Computed values

* Ta adatom on Fe(100): transition-state theory on r2SCAN+rVV10 with RPBE's prefactor (remark: this method missed its lab check on barriers) single-path hopping rate in the most favorable direction at 25 °C 56 s⁻¹, single-path hopping rate in the most favorable direction at 100 °C 6900 s⁻¹, single-path hopping rate in the most favorable direction at 250 °C 1.7e+06 s⁻¹, single-path hopping rate in the most favorable direction at 400 °C 3.5e+07 s⁻¹
* C interstitial near the Al<sub>2</sub>O<sub>3</sub>/4H-SiC(0001) interface, 4.0 Å into the amorphous Al2O3 from interface 2, the C face, (000-1), of 4H-SiC against Al2O3, bonded to 1 Al + 2 O at charge +2, bonded to 5 Al at charge -4, Fermi level at the VBM of 4H-SiC, against graphite: DFT (r2SCAN) (remark: one site in one model; includes a wider rearrangement of the stack; not converged with the cell's size; not checked against measurements) formation energy of the defect with charge q = -2 7.14 eV
* hydrolytic Si–N scission by the acid H<sub>3</sub>O⁺(aq) in a Si(OH)<sub>3</sub>-NHSiH<sub>3</sub> cluster representing silicon nitride, explicit solvation by 2 further H2O, 1 mol dm⁻³ etchant, by an associative mechanism: ωB97M-V/SMD//B3LYP-D4 (remark: this method missed its lab check; ωB97M-V's Si-N barriers are far below those from measured etch rates) contribution of the gas-phase electronic energy to Δ‡G at T = 25 °C -69.8 kJ mol⁻¹, continuum solvation contribution to the Gibbs energy of activation at 25 °C 41.2 kJ mol⁻¹, zero-point vibrational energy (ZPVE) contribution to the Gibbs energy of activation at 25 °C 11.4 kJ mol⁻¹, thermal enthalpy component of the free energy barrier at 25 °C -3.1 kJ mol⁻¹, contribution of the entropy of activation to ΔG‡ at 25 °C (−TΔS‡) 54.6 kJ mol⁻¹
* gaseous LuI, name: lutetium monoiodide: binary-encounter-Bethe (BEB) theory on G0W0 levels//ωB97X-D3(BJ) (remark: not checked against measurements) total ionisation cross section σ<sub>ion</sub> for 50 eV electrons 11.4 Å², total ionisation cross section σ<sub>ion</sub> for 70 eV electrons 11.1 Å², total ionisation cross section σ<sub>ion</sub> for 100 eV electrons 10.3 Å², total ionisation cross section σ<sub>ion</sub> for 200 eV electrons 7.85 Å², total ionisation cross section σ<sub>ion</sub> for 500 eV electrons 4.82 Å², total ionisation cross section σ<sub>ion</sub> for 1000 eV electrons 3.13 Å²
* uncovered (111) face of platinum, O atom (bonded to 3 Pt of the surface) of the adsorbed product of the step OH* → O* + H* (earlier: OH is adsorbed alone), 0.94 nm⁻² coverage: RPBE ΔSCF on r2SCAN+rVV10 geometries (remark: the program warned about the relaxation's electronic state; the product may have lower forms) O 1s binding energy (referenced to the Fermi level, calibrated to one measured line) 530.05 eV
* OsAl in Pm-3m, vacancy-assisted zinc migration, on the Os sublattice, in a pair with one Os vacancy: PBEsol on r2SCAN geometries (remark: not checked against measurements; an upper bound; activation energies built on it missed their lab check) migration barrier in all three dimensions 3.14 eV, highest saddle-point energy for solute jumps, relative to the most stable solute–vacancy pair 2.11 eV
* a free-standing (100) film of 6 cation layers cut from polar orthorhombic (Pca21) Hf0.5Zr0.5O2, polar axis c, Hf and Zr in alternate planes, 1×2 cell, bare, doped with 2 Nd for Hf and 1 O vacancy per 51 Å² cell, dopants in the second cation layer at the face with the lower vacuum level before doping: r2SCAN on r2SCAN+rVV10 geometries (remark: not checked against measurements; the doped film is only metastable) Nd incorporation energy from hexagonal Nd<sub>2</sub>O<sub>3</sub> with monoclinic HfO<sub>2</sub> formed 0.690 eV per Nd, dopant-induced change in the vacuum energy difference across the slab (surface with higher E<sub>vac</sub> before doping minus the opposite surface) 0.84 eV
* gallium zinc oxide (amorphous, 1 Ga per 1 Zn), Ga atom (with a share of the trapped electrons; neighbours O at 1.85, 1.92 and 1.94 Å; nearest metal Zn at 2.43 Å; 1.47 Å from the defect) at an O vacancy with one H 2.8 Å away (charge -1; as H on metal; the missing O was bonded to 2 Ga and 1 Zn; the metals nearest to the vacant site are Ga at 1.5 Å, Zn at 1.9 Å, Ga at 2.1 Å, Zn at 3.3 Å and Ga at 3.4 Å): LAK on r2SCAN geometries (remark: such values missed their lab check; a learned potential made the glass; metals trap two of the electrons) quadrupole interaction constant C_Q of the ⁷¹Ga nucleus 23.0 MHz, quadrupole asymmetry parameter η 0.81
* a free-standing (101) film of 5 cation layers cut from tetragonal (P42/nmc) Hf0.5Zr0.5O2, indexed on a 3.6 × 3.6 × 5.2 Å cell, Hf and Zr in alternate planes, with 5 H2O taken up on each face per 45 Å² cell: r2SCAN+rVV10 (remark: this method missed its lab check; it may have no barrier to the lower form; only metastable) surface energy per unit area (mean of both faces, relative to the crystal and free H2O at 0 K) -0.6 J/m²
* clean Cu(100) single-crystal surface, ordered monolayer of the phosphonic acid C11H26NO3P (R-PO(OH)2 → RPO3H* + ½ H2, R = 11-aminoundecyl), 2-molecule cell, 4.51 molecules/nm²: rev-vdW-DF2 (remark: this kind of calculation missed its lab check; such changes were mostly too negative) work function change upon coating -0.31 eV
* gas-phase protolysis Rh(EtCp)(cod) + HI → Rh(cod)I + EtCpH, EtCpH: 1-ethylcyclopentadiene, cod: 1,5-cyclooctadiene: ωB97X-D3(BJ) reacting Rh-C bond length in reactant 1 2.21 Å, Rh–C Mayer bond order in the first reactant (reacting bond) 1.80, Hirshfeld charge q_Rh in reactant 1 0.35 e, length of the hydrogen–iodine bond that reacts in the second reactant 1.61 Å, Mayer bond order of the reacting H-I bond in the second reactant 0.99
* N dangling-bond site backed by two Si with F added, close to the Si<sub>3</sub>N<sub>4</sub>/polar-Al<sub>0.25</sub>Ga<sub>0.75</sub>N interfaces, a-Si<sub>3</sub>N<sub>4</sub>, 3.3 Å from interface 1 on metal-polar Al<sub>0.25</sub>Ga<sub>0.75</sub>N(0001): hybrid DFT (HSE06) (remark: one site in one model) total spin moment in charge state 0 0.00 μB, closest-neighbor bond length of the F atom, to N, charge state 0 1.437 Å, q<sub>IAO</sub>(F), charge state 0 -0.25 e